Computed values

Crystal; Symmetry; Case; Method; Remark; Computed band gap [eV]; experiment
Mg4SSe2Te; P-4m2; -; PBE0; -; 3.53; -
NiZnGa; No. 131; -; SCAN; -; 0.00; -
CuAu-I-type MnNi; -; -; rMS-RPBEl; -; 0.00; MnNi (L1_0, P4/mmm): band gap 0 eV (a metal, no gap)
InTi2C; No. 160; in the MgTi2C lattice; DFT (PBEsol); -; 0.00; unstrained InTi2C (P63/mmc): band gap 0 eV (a metal, no gap)
Ti3Sn; No. 221; uniaxially strained by -0.5% along [111]; HSEsol; -; 0.00; -
GaSbSSe3; P1; -; hybrid DFT (HSE06); -; 2.13; -
CsInW2O8; P-3m1; -; DFT (PBEsol); -; 4.68; -
In5AlN6; No. 146; -; PBE0; -; 1.99; -
B3 BeTe; -; +1.2% (110) biaxial strain; hybrid DFT (HSE06); -; 2.65; unstrained BeTe (F-43m): band gap 2.8 eV (indirect)
CaLaAgS3; No. 11; -; HISS+SOC; -; 2.44; -
VGeS4; No. 109; -; hybrid DFT (HSE06); -; 0.00; -
Mn3Ni2; No. 71; -; PBEsol+SOC; doubtful; 0.00; -
Sc3RuAg2; P4/mmm; on the lattice of Sc3RuPt2; hybrid DFT (HSE06); -; 0.00; -
SnPbGe3Si3; No. 6; -; HSE12s+SOC; -; 0.00; -
NiPdAg4; No. 47; in the PtPdAg4 lattice; hybrid DFT (HSE06); -; 0.00; -
Sr2Zn2In2GaPb3; No. 5; -; DFT (r2SCAN); -; 0.00; -
HfZrN2O; No. 107; uniaxially strained by +1.5% along [110]; DFT (r2SCAN); -; 2.05; -
Mg2Zn2S3Te; No. 160; -0.75% (0001) biaxial strain; hybrid DFT (HSE06); -; 1.20; -
RhAl3S6; R-3; -0.8% uniaxial strain along [0001]; DFT (PBEsol); -; 0.98; -
ZrNbWPd; No. 71; -; hybrid DFT (HSE06); -; 0.00; -
Y2Ga2AlN5; No. 166; in the Y2Sc2AlN5 lattice; hybrid DFT (HSE06); -; 2.06; -
2H-SiC; P63mc; -0.5% uniaxial strain along [11-20]; SOGGA11-X; -; 5.01; unstrained SiC (2H, P63mc): band gap 3.2 eV
Ca3S2Se; No. 164; -3.6% (10-10) biaxial strain, out-of-plane dimension fixed; DFT (LDA); -; 1.79; -
ScZrFeCo; No. 99; -; DFT (PBEsol); -; 0.00; -
SrSe; No. 194; in the SrTe lattice; AM05; -; 1.95; unstrained SrSe (NaCl type, Fm-3m): band gap 3.81 eV (single crystal, 2 K, indirect, X conduction band to Γ valence band)
Bi2STeI2; No. 156; -; HSE06+D3; -; 1.62; -
HfTiMoZn; No. 99; -; hybrid DFT (HSE06); -; 0.00; -
fluorite-type PtAl2; -; sheared by +3.38% between the [001] and [110] axes; hybrid DFT (HSE06); -; 0.00; unstrained PtAl2 (Fm-3m): band gap 0 eV (a metal, no gap)
InAl3As4; No. 215; uniaxially strained by -0.8% along [001]; mBJ; -; 2.11; -
stannite-type Cu2CdGeTe4; -; uniaxially strained by -1.6% along [001]; GW (G0W0 from HSE06); -; 0.56; -
Ca3GeF2; No. 63; -; MS1; -; 1.20; -
kesterite-type Cu2ZnSnS4; -; +1.2% (001) biaxial strain; hybrid DFT (HSE06); -; 1.25; -